bixbyite In2O3 in Ia-3, C on O's site next to interstitial H, charge +1, C1 symmetry, local vibrational mode: the 6th highest of 6, in a phonon gap / DFT-r2SCAN (remark: its lab check passed, but had no case like this; may lie within the host's longitudinal optical band) / harmonic vibrational wavenumber 275 cm⁻¹ / harmonic LVM frequency (defect carbon as ¹³C instead of ¹²C) 273 cm⁻¹
(101) surface of α-cristobalite SiO2 with 4.9 Q³ silanols/nm², band of the wag of CH2 bonded to two C (one mode per cell) at the reacting site after the step O-H* + Si(nPr)Cl3 → O-Si(nPr)Cl2* + HCl, cell covering 1.6 square nanometres / DFT-PBEsol (remark: such values missed their lab check in r2SCAN+rVV10; the product may have lower forms) / ω_harm 1307 cm⁻¹
diamond cubic Si in #227, pair made of a substitutional As atom and a Cl interstitial, charge 0, Cs symmetry, local vibrational mode: the only one, mainly a stretch of Si-Cl / RPBE at r2SCAN's lattice / harmonic wavenumber for a supercell of 64 lattice sites with single-k-point sampling 531 cm⁻¹
4H-SiC in P63mc, P on Si's site next to interstitial C, 4H polytype, charge 0, Cs symmetry, local vibrational mode: the 4th highest of 4, mostly of atoms other than the defect's C and P, in a phonon gap / DFT-r2SCAN (remark: its lab check passed, but had no case like this) / harmonic vibrational wavenumber 656 cm⁻¹ / harmonic LVM frequency (defect carbon as ¹³C instead of ¹²C) 656 cm⁻¹
AlN(10-10) surface with each top-layer Al capped by one NH2 and each top-layer N by one H, band of the Al-N stretch of NH2 bonded to Al (mixed with the motion of the slab's own bonds; one mode per cell) at the reacting site after the step N-H* + HfCl4 → N-HfCl3* + HCl, cell covering 0.9 square nanometres / rev-vdW-DF2 (remark: the product may have lower forms) / ω_harm 713 cm⁻¹
β-Si3N4(0001) with surface densities of 6.0 nm⁻² for NH2 and 6.0 nm⁻² for NH, gain peak (mostly the symmetric N-H stretch of weakly hydrogen-bonded NH2 bonded to Si) in the infrared difference spectrum (after less before, reacting groups only, field normal to the surface, 20 cm-1 line width) of the step N-H* + SiMe3(NMe2) → N-SiMe2(NMe2)* + CH4, cell covering 1.5 square nanometres / r2SCAN+rVV10 (remark: such values missed their lab check in r2SCAN+rVV10; the product may have lower forms) / ω_harm 3462 cm⁻¹
pristine m-HfO2(-111) surface, gain peak (mostly the umbrella of CH3 bonded to Si) in the infrared difference spectrum (after less before, reacting groups only, field normal to the surface, 20 cm-1 line width) of the step SiMe3(NMe2) → SiMe3* + NMe2*, cell covering 1.3 square nanometres / r2SCAN+rVV10 (remark: such values missed their lab check in r2SCAN+rVV10; the product may have lower forms) / ω_harm 1269 cm⁻¹
alpha-Al2O3 in #167, pair made of Ga incorporated on the Al sublattice and a H interstitial, charge +1, C1 symmetry, local vibrational mode: the 2nd highest of 3, a bend or wag of H across its bond to O / DFT-r2SCAN / harmonic vibrational wavenumber 1271 cm⁻¹ / harmonic wavenumber with deuterium substituted for the hydrogen atom of the defect 935 cm⁻¹
bare (110)-oriented Mo, band of the umbrella of CH3 bonded to C (one mode per cell) at the reacting site after the step EtSH → SEt* + H* (EtSH dissociates at a bond to H), cell covering 1.1 square nanometres / rev-vdW-DF2 (remark: such values missed their lab check in r2SCAN+rVV10; the product may have lower forms) / ω_harm 1355 cm⁻¹